Calculated properties

formula  case  functional  remark  ΔE_seg (bulk Mo substitutional reference, negative = exothermic segregation) [eV]
Rh segregated to the Σ3(110) twist grain boundary of bcc Mo  solute on the Mo site 1.2 Å away from the interface plane, boundary area of 0.84 nm² per solute atom  r2SCAN  this method missed its lab check  -0.51